Simulation summary

Formula, Space group, System, Method, Remark, Result, measured
Sr2Pt3Sn, R-3m, "neutral Sr vacancy, 24-atom cell, from the pure elements", r2SCAN meta-GGA, -, ΔEf 1.53 eV, -
ZrPt5As, P4/mmm, "point defect Ga_As, 1 in 4", r2SCAN+D3(BJ), -, density of electronic states g(E) within roughly 0.4 eV on either side of the Fermi level 0.335 states/eV per atom, -
trilithium phosphate, I-42m, -, DFT (PBEsol), -, heat of formation -2.47 eV atom⁻¹, "Li3PO4 (phase not stated): formation enthalpy -2095.8 kJ/mol, or -2.7152 eV/atom (298.15 K)"
W3Si4, I4/mmm, "point defect Zn_Si (10-fold site), 12.5% Zn", SCAN, -, density of electronic states g(E) within roughly 0.4 eV on either side of the Fermi level 0.275 states/eV per atom, -
MnZn2WO6, R3, "point defect Cd_Mn, 1 in 4", HSE06 hybrid DFT, not the ground state, theoretical largest energy gap near the Fermi level 2.803 eV; theoretical highest occupied to lowest unoccupied eigenvalue gap 2.803 eV; total magnetization of the cell 15 Bohr magnetons; largest local spin magnetic moment μ_spin 4.344 Bohr magnetons, -
Pd2Te3, R-3c, "(10-11) slab, 11.5 Å film", r2SCAN meta-GGA, -, theoretical energy gap 0.00 eV, -
RuNiCu4, P4/mmm, -, DFT (PBEsol), -, volume per atom 11.5 Å³/atom, -
LaCu2BiO2Se2, P4mm, "As substituting for Se (site 2 of 2), 1 in 8", r2SCAN+rVV10, doubtful, total magnetization of the cell 0.333 Bohr magnetons; largest local spin magnetic moment μ_spin 0.040 Bohr magnetons, -
ScAgGa, P-62m, "(10-10) slab, 12.8 Å film", DFT (PBEsol), -, theoretical energy gap 0.00 eV, -
Ba2PdGe, R3m, "(11-20) slab, 6.7 Å film", WC, -, vacuum work function 1.81 eV, -
RhPtPd4, C2/m, "(001) slab, 12.6 Å film", r2SCAN meta-GGA, -, vacuum work function 4.90 eV, -
Pt4NiAu, P4/mmm, "(110) slab, 7.8 Å film", WC, -, vacuum work function 5.34 eV, -
ZrRhCuIn, F-43m, -, DFT (PBEsol), -, wavenumber of the lowest-lying optical phonon at the Brillouin zone centre (negative if imaginary) 99.58 1/cm, -
Cd3Zn4O7, R3m, "point defect V_Cd⁰ (site 2 of 3), 42-atom cell", GAM, doubtful, total magnetization of the cell 1.983 Bohr magnetons, -
KAgF6, R-3m, "point defect Au_Ag, 1 in 4", DFT (PBEsol), -, ΔE_sub -1.39 eV, -
Mg3Ag2Al7, R-3m, "point defect V_Mg⁰ (20-fold site), 48-atom cell", TPSS, -, density of electronic states g(E) within roughly 0.4 eV on either side of the Fermi level 0.351 states/eV per atom, -
UV2, Fd-3m, -, r2SCAN-L, -, density of electronic states g(E) within roughly 0.4 eV on either side of the Fermi level 1.751 states/eV per atom, -
Ta3Nb2TiC6, P1, "point defect V_Ta⁰ (site 3 of 3), 24-atom cell", r2SCAN meta-GGA, -, average outward relaxation of the first-neighbor shell around the defect 0.057 Å; largest atomic shift in the host crystal 0.107 Å, -
YScAsTe, Cm, -, MACE-MPA-0 (machine-learned potential), -, bulk modulus B 67 GPa, -
ordered MgS0.2Te0.8, I-4m2, -, HSE06 hybrid DFT, -, theoretical minimum vertical band gap 3.033 eV, -
CaMg5Sn6, -, "(010)-oriented slab, about 14 Å thick ({110} on the underlying tetragonal axes)", HSE06 hybrid DFT, doubtful, density of electronic states g(E) within roughly 0.2 eV on either side of the Fermi level 0.380 states/eV per atom, -
ordered Hg0.25Zn0.75Se0.5Te0.5, R3m, "point defect In_Zn (site 2 of 3), 1 in 12", r2SCAN meta-GGA, -, ΔE_sub 0.89 eV, -
InAl2Sb3, Pm, "neutral Al vacancy (site 3 of 4), 24-atom cell, from the pure elements", HSE06 hybrid DFT, doubtful: it includes the strain energy of another functional's geometry, ΔEf 3.20 eV, -
iron digermanide, P42/mnm, -, EV93, -, median of the optical transition energies 3.349 eV, -
ZrNi3Ge2, P63/mmc, "(10-10) slab, 3.4 Å film", MACE-MPA-0 (machine-learned potential), -, surface energy γ 1.55 J/m², -
Ca3PBr3, Pm-3m, -, mBEEF, -, heat of formation -2.05 eV atom⁻¹, -
YPdZnGe2, I-4m2, "point defect Sb_Ge, 1 in 10", DFT (PBEsol), -, density of electronic states g(E) within roughly 0.4 eV on either side of the Fermi level 0.240 states/eV per atom, -
KNa2, P63/mmc, "point defect Na_i⁰, 36-atom cell", AM05, -, density of electronic states g(E) within roughly 0.4 eV on either side of the Fermi level 0.583 states/eV per atom, -
Mg3Gd, Fm-3m, "neutral Gd vacancy, 32-atom cell, Mg-rich", r2SCAN meta-GGA, not the ground state, ΔEf 0.28 eV, -
CaMgY2, P4mm, "point defect Zr_Ca, 1 in 8", SG4, -, density of electronic states g(E) within roughly 0.4 eV on either side of the Fermi level 1.291 states/eV per atom, -
Cr2Rh3Zn, P4/mmm, "(110) slab, 6.3 Å film", DFT (PBEsol), -, surface energy γ 2.15 J/m², -
ordered InTe0.375Se0.5S0.125, P3m1, "point defect Bi_Se (site 3 of 4), 1 in 12", r2SCAN+D3(BJ)-ATM, doubtful: it includes the strain energy of another functional's geometry, ΔE_sub 2.05 eV, -